Calculated properties

crystal	system	functional	remark	result
aqueous equilibrium [Ce(SO4)(H2O)7]⁺ + SO4²⁻ ⇌ [Ce(SO4)2(H2O)6]⁻ + H2O	ligand, in any protonation state: sulfate	ωB97M-V/SMD//B3LYP-D4 with no outer waters	this method missed its lab check; the method's mean absolute error on like measurements is 8.1 log units	log₁₀ K_bind (25 °C) 9.0; standard reaction Gibbs energy at 25 °C -51.5 kJ mol⁻¹
reaction [Ba(H2O)9]²⁺ + C2O4²⁻ ⇌ [Ba(C2O4)(H2O)8] + H2O in aqueous solution	ligand, in any protonation state: oxalate	r²SCAN-D4/SMD//B3LYP-D4 with 12 explicit outer waters	the same calculation in ωB97M-V/SMD missed its lab check; the method's mean absolute error on like measurements is 1.9 log units	log₁₀ K_bind (25 °C) 3.0
the aqueous equilibrium [Ce(H2O)8]³⁺ + F⁻ ⇌ [CeF(H2O)7]²⁺ + H2O	-	LC-ωPBE-D3(BJ)/SMD//B3LYP-D4 with no outer waters	the same calculation in ωB97M-V/SMD missed its lab check; the method's mean absolute error on like measurements is 8.8 log units	log₁₀ K_bind (25 °C) 17.7
CH2N5⁻ binding to [Ag(H2O)5]⁺ in water to give [Ag(CH2N5)(H2O)] with release of 4 H2O	ligand, in any protonation state: 5-aminotetrazolate	LC-ωPBE-D3(BJ)/SMD//B3LYP-D4 with no outer waters	the same calculation in ωB97M-V/SMD missed its lab check; the method's mean absolute error on like measurements is 8.8 log units; a structure keeps a stray imaginary mode	log₁₀ K_bind (25 °C) 11.4